{"formula": "diamond cubic Si", "sg": "Fd-3m", "case": "Au on Si's site next to interstitial O, net spin 0 μB at charge +1 and 1 μB at charge 0", "xc": "hybrid DFT (HSE06)", "remark": "from an extrapolated curve; such barriers missed their lab check, and real ones can be far lower", "classical electron-capture energy barrier from the crossing of the configuration-coordinate curves, initial charge +1 [eV]": 1.35}